Simulation summary

DFT-LDA gives rhombohedral InGa2AlO6 [R-3] an electron band mass of 0.28 m₀.

MS0 predicts that trigonal Be2HgZn3Te6 [P3m1] has an electron band mass of 0.11 m₀.

r2SCAN meta-GGA gives ZnIr2Te4 [Fd-3m] an electron band mass of 0.35 m₀.

r2SCAN meta-GGA predicts that orthorhombic LaAuOS [Cmme] (remark: doubtful) has an electron band mass of 0.37 m₀.

DFT (PBEsol) predicts that orthorhombic Zn2Cd2SSe2Te [Amm2] has an electron band mass of 0.07 m₀.

r2SCAN meta-GGA predicts that tetragonal LiNa2CuO2 [I4/mmm] (remark: doubtful: two programs disagree under PBEsol) has an electron band mass of 2.68 m₀.

MVS predicts that Lu2S2BrI [Pmm2] has an electron band mass of 0.60 m₀.

r2SCAN+D4 predicts that monoclinic MgZnCd2Te4 [Pm] has an electron band mass of 0.13 m₀.

DFT (PBEsol) gives AgSiSb [R3m] (remark: doubtful: the gap is so narrow that the bands may be inverted) an electron band mass of 0.20 m₀.

rVV10 gives orthorhombic B4PN3 [Imm2] an electron band mass of 0.47 m₀.

DFT-LDA predicts that tetragonal Zn3MoN4 [I-42m] (remark: doubtful) has an electron band mass of 0.62 m₀.

DFT (PBEsol) predicts that BaAg2Te2 [P-3m1] has an electron band mass of 0.10 m₀.

DFT (PBEsol) predicts that Sc2TiSnO7 [Cm] (remark: doubtful) has an electron band mass of 1.80 m₀.

r2SCAN meta-GGA gives rhombohedral KRhS2 [R-3m] (remark: doubtful: the gap is so narrow that the bands may be inverted) an electron band mass of 0.40 m₀.

DFT (PBEsol) gives trigonal HfTi2SnC4 [P3m1] an electron band mass of 0.63 m₀.

HSE06+D3(BJ) gives HfPt2S6 [R-3] an electron band mass of 0.67 m₀.

DFT-LDA predicts that trigonal MgCd3SeTe3 [P3m1] has an electron band mass of 0.09 m₀.

r2SCAN meta-GGA predicts that tetragonal ZrTiPt2Si2 [P-4m2] has an electron band mass of 0.55 m₀.

rev-vdW-DF2 predicts that trigonal BTeF [P3m1] (remark: doubtful) has an electron band mass of 0.38 m₀.

DFT (PBEsol) gives cubic KLiSeO4 [F-43m] an electron band mass of 0.68 m₀.

DFT (PBEsol) gives monoclinic Mg2Y2Cu2As3P [Cm] (remark: doubtful: the gap is so narrow that the bands may be inverted) an electron band mass of 0.48 m₀.

DFT (PBEsol) predicts that rhombohedral MgZn4S5 [R3m] has an electron band mass of 0.18 m₀.

PBEsol+D3 gives monoclinic Mg2Ge2P3Sb [C2] an electron band mass of 0.16 m₀.

HSE06 hybrid DFT predicts that CdZn5Te6 [R3m] has an electron band mass of 0.12 m₀.